First-principles data

O vacancy with 2 N in place of 2 O beside it near the interface of monoclinic HfO2(001) on amorphous SiO2, m-HfO2 side of interface 1, defect-interface separation 0.7 Å by r²SCAN (remark: one site in one model; the defect moves or rebonds away from this site; includes a wider rearrangement of the stack; the same calculation in HSE06 missed its lab check) => (-1/-2) charge transition level above the VBM of monoclinic HfO2 4.09 eV